First-principles data

r2SCAN meta-GGA predicts that a C vacancy with added H near the interface of nitrided SiO2 on the polar faces of 4H-SiC (d = 3.8 Å into 4H-SiC, interface 1, 4H-SiC (0001) (Si face)/nitrided SiO2) (remark: one site in one model; not checked against measurements) has an energy gained by moving H from an interstitial site 4.9 Å into 4H-SiC to the bound site, EF at the valence-band edge of 4H-SiC of 0.87 eV and a ΔEb (positive if bound) with respect to H_i 4.9 Å deep in the 4H-SiC, EF at midgap(4H-SiC) of 2.59 eV.